{"compound": "V₂NbTiN₄", "space_group": "P4/mmm", "method": "PET-OMat-S (machine-learned potential)", "elastic constant C44 [GPa]": 98.83, "Poisson's ratio (Hill)": 0.285, "longitudinal sound velocity v_l (polycrystalline) [km/s]": 8.512, "polycrystalline transverse sound velocity [km/s]": 4.668, "elastic-constant Debye temperature T_D [K]": 727.0}
{"compound": "SnTi₃", "space_group": "Pm3̄m", "method": "DFT-LDA", "elastic constant C44 [GPa]": 93.95, "Poisson's ratio (Hill)": 0.399}
{"compound": "W₇Al", "space_group": "P4/mmm", "method": "GFN1-xTB (tight binding)", "elastic constant C44 [GPa]": 153.3, "Poisson's ratio (Hill)": 0.315, "longitudinal sound velocity v_l (polycrystalline) [km/s]": 4.924, "polycrystalline transverse sound velocity [km/s]": 2.559, "elastic-constant Debye temperature T_D [K]": 334.4}
{"compound": "Bi₄As₂Se₃", "space_group": "P3̄m1", "method": "MACE-MPA-0+D3(BJ) (machine-learned potential)", "elastic constant C44 [GPa]": 23.55, "Poisson's ratio (Hill)": 0.324}
{"compound": "VMo3", "space_group": "Fm-3m", "method": "DFT (PBEsol)", "elastic constant C44 [GPa]": 92.81, "Poisson's ratio (Hill)": 0.311, "longitudinal sound velocity v_l (polycrystalline) [km/s]": 6.563, "polycrystalline transverse sound velocity [km/s]": 3.438, "elastic-constant Debye temperature T_D [K]": 467.3}
{"compound": "Co₃Zr", "space_group": "Pm3̄m", "method": "DFT (PBEsol)", "elastic constant C44 [GPa]": 105.3, "maximum local spin moment [Bohr magnetons]": 0.961, "Poisson's ratio (Hill)": 0.325, "longitudinal sound velocity v_l (polycrystalline) [km/s]": 5.764, "polycrystalline transverse sound velocity [km/s]": 2.936, "elastic-constant Debye temperature T_D [K]": 422.0}
{"compound": "Co4InNi", "space_group": "P-6m2", "method": "DFT (PBEsol)", "elastic constant C44 [GPa]": 83.33, "Poisson's ratio (Hill)": 0.307, "longitudinal sound velocity v_l (polycrystalline) [km/s]": 5.538, "polycrystalline transverse sound velocity [km/s]": 2.922, "elastic-constant Debye temperature T_D [K]": 422.5}
{"compound": "Mg3Ni2In2", "space_group": "R-3m", "method": "MACE-MPA-0 (machine-learned potential)", "elastic constant C44 [GPa]": 24.54, "Poisson's ratio (Hill)": 0.299, "longitudinal sound velocity v_l (polycrystalline) [km/s]": 4.162, "polycrystalline transverse sound velocity [km/s]": 2.230, "elastic-constant Debye temperature T_D [K]": 282.4}
{"compound": "ZnNi₂Pd", "space_group": "P4/mmm", "system": "at the lattice parameters of PdNi₂Al", "method": "PET-OMat-S (machine-learned potential)", "elastic constant C44 [GPa]": 85.72, "Poisson's ratio (Hill)": 0.362, "longitudinal sound velocity v_l (polycrystalline) [km/s]": 4.977, "polycrystalline transverse sound velocity [km/s]": 2.312, "elastic-constant Debye temperature T_D [K]": 334.1}
{"compound": "ZnCuAgY₃Cd₃", "space_group": "P6̄", "method": "PET-OMat-S (machine-learned potential)", "elastic constant C44 [GPa]": 39.53, "Poisson's ratio (Hill)": 0.323, "longitudinal sound velocity v_l (polycrystalline) [km/s]": 3.866, "polycrystalline transverse sound velocity [km/s]": 1.978, "elastic-constant Debye temperature T_D [K]": 234.6}
{"compound": "Re3Ir", "space_group": "Pm-3m", "system": "on the lattice of Mn3Ir", "method": "DFT (PBEsol)", "elastic constant C44 [GPa]": 612.0, "Poisson's ratio (Hill)": 0.318, "longitudinal sound velocity v_l (polycrystalline) [km/s]": 7.699, "polycrystalline transverse sound velocity [km/s]": 3.978, "elastic-constant Debye temperature T_D [K]": 589.5}
{"compound": "strontium trisulfide", "space_group": "P4̄2₁m", "method": "MACE-MPA-0 (machine-learned potential)", "elastic constant C44 [GPa]": 4.63, "Poisson's ratio (Hill)": 0.382, "longitudinal sound velocity v_l (polycrystalline) [km/s]": 3.573, "polycrystalline transverse sound velocity [km/s]": 1.561, "elastic-constant Debye temperature T_D [K]": 182.7}